Computed values

HSE06 hybrid DFT gives a complex of a Nb-on-Hf substitution and an O vacancy defect (Nb_{Hf}–Vac_{O}) in monoclinic hafnium dioxide (charge -2, spin 1/2, on the O site with 4 Hf at a mean 2.20 Å, about C1 symmetry, nucleus: O with 3 Hf at 2.03 to 2.15 Å, 3.5 Å from the atom with the most spin) a p-orbital spin population in the atom's PAW sphere of 0.013 electrons. HSE06 hybrid DFT predicts that an Y-on-Hf substitution (Y_{Hf}) in ordered Hf0.5Zr0.5O2 (Pc, no. 7) (polar orthorhombic phase, Hf and Zr in alternate (001) planes, charge +1, spin 1, about C1 symmetry, nucleus: O with 2 Hf at 2.14 to 2.20 Å, 1 Zr at 2.32 Å and 1 O at 2.36 Å, with the most spin) (remark: a lower, rearranged state exists; the defect's images may have set the spin's place) has a p-orbital spin population in the atom's PAW sphere of 0.540 electrons. HSE06 hybrid DFT gives a complex of a Ga-on-Al substitution and an Al vacancy defect (Ga_{Al}–Vac_{Al}) in α-aluminium oxide (charge -2, spin 1/2, about C1 symmetry, nucleus: O with 3 Al at 1.77 to 1.85 Å, 2.71 Å from the atom with the most spin) a p-orbital spin population in the atom's PAW sphere of 0.021 electrons. HSE06 hybrid DFT gives Sc on Al's site next to a vacancy of N in wurtzite AlN (P63mc) (charge -2, spin 1/2, about C1 symmetry, nucleus: N with 4 Al at 1.85 to 1.98 Å, 3.55 Å from the atom with the most spin) a p-orbital spin population in the atom's PAW sphere of 0.026 electrons. HSE06 hybrid DFT predicts that a complex of a N-on-O substitution and a N-on-O substitution (N_{O}–N_{O}) in rock salt magnesia (charge -1, spin 1/2, about D2h symmetry, nucleus: N with 6 Mg at 2.09 to 2.12 Å, part of the defect and with the most spin, mean of 2 alike) has a p-orbital spin population in the atom's PAW sphere of 0.303 electrons. HSE06 hybrid DFT predicts that a Fe-on-Hf substitution (Fe_{Hf}) in HfSiO4 (hafnium orthosilicate) (I41/amd, no. 141) (charge 0, spin 3, about C1 symmetry, nucleus: O with 1 Si at 1.64 Å, 1 Fe at 2.11 Å and 1 Hf at 2.24 Å, 2.11 Å from the atom with the most spin) (remark: the ground state is unsure) has a p-orbital spin population in the atom's PAW sphere of 0.073 electrons. HSE06 hybrid DFT gives a complex of an Al-on-In substitution and a Zn-on-In substitution (Al_{In}–Zn_{In}) in bixbyite indium sesquioxide (charge 0, spin 1/2, on the In site with 6 O at a mean 2.18 Å and the In site with 6 O at a mean 2.19 Å, about C1 symmetry, nucleus: O with 1 Al at 1.91 Å and 2 In at 2.21 to 2.23 Å, 2.61 Å from the atom with the most spin) (remark: a lower, rearranged state exists) a p-orbital spin population in the atom's PAW sphere of 0.096 electrons. HSE06 hybrid DFT predicts that a complex of a La-on-Zr substitution and a Si-on-Zr substitution (La_{Zr}–Si_{Zr}) in monoclinic zirconium oxide (charge 0, spin 1/2, about C1 symmetry, nucleus: O with 1 O at 2.13 Å and 3 Zr at 2.19 to 2.27 Å, with the most spin) (remark: a lower, rearranged state exists) has a p-orbital spin population in the atom's PAW sphere of 0.593 electrons. HSE06 hybrid DFT gives a complex of a S-on-O substitution and a Si vacancy defect (S_{O}–Vac_{Si}) in low quartz (silicon dioxide) (charge +1, spin 1/2, about C1 symmetry, nucleus: O with 1 S at 1.59 Å and 1 Si at 1.66 Å, 1.59 Å from the atom with the most spin) (remark: this charge is never the stable one) a p-orbital spin population in the atom's PAW sphere of 0.039 electrons. HSE06 hybrid DFT gives a complex of a B-on-Ga substitution and a Be-on-Ga substitution (B_{Ga}–Be_{Ga}) in wurtzite gallium(III) nitride (charge 0, spin 1/2, about Cs symmetry, nucleus: Be with 3 N at 1.70 to 1.71 Å, part of the defect, 2.83 Å from the atom with the most spin) a p-orbital spin population in the atom's PAW sphere of -0.001 electrons.